Computed values

amorphous SiO2 with 4.1 OH/nm², reaction Si(OH)(OtBu)3 → C12H27O4Si* + H* (by O-H scission, opening one of the surface's Si-O bonds; Si(OH)(OtBu)3 = tris(tert-butoxy)(hydroxy)silane), 1.45 nm² slab cell, gas phase at 10 Pa
functional: transition-state theory on r2SCAN+rVV10
remark: this method missed its lab check on sticking probabilities; one patch of a glass that a learned potential made; the slab has a lower form
Arrhenius Ea of the reaction from the adsorbed state at 250 °C: 1.19 eV
log10 of the prefactor of the reaction from the adsorbed state in s⁻¹ at 250 °C: 12.6
log10 of the surface reaction rate constant relative to the adsorbed state, k in s⁻¹, T = 250 °C: 1.1
log kb (base 10, backward reaction, s⁻¹) at 250 °C: 1.4
log10 of forward reaction events per site per second at 250 °C, disregarding the reverse reaction: -0.6